Calculated properties

When B on Si's site next to Ga on Si's site in 4H-SiC in P63mc (4H polytype, charge -1, spin 1/2, on the hexagonal site of Si and the hexagonal site of Si, about C1 symmetry, nucleus: Si with 4 C at 1.89 to 1.90 Å, 1.89 Å from the atom with the most spin) is calculated with HSE06 (remark: the isotropic part lacks core polarization), the Fermi-contact hyperfine coupling a for silicon-29 is 24.5 MHz and the silicon-29 dipolar hyperfine coupling constant (A∥ − A_iso)/2 is -1.44 MHz.